DFT results

When Sb at the Σ13 (320)[001] symmetric tilt grain boundary in fcc Cu (substituting for Cu 1.7 Å from the boundary plane, one solute atom per 0.69 nm²) is calculated with r2SCAN meta-GGA (remark: this method missed its lab check), the segregation energy from a substitutional site in bulk Cu (negative if bound) is -0.52 eV.